compound	method	remark	reaction energy with each species adsorbed separately [eV]
breakdown of CCC already adsorbed on ruthenium (10-11) into C2* and adsorbed C	rev-vdW-DF2	not checked against measurements	-0.66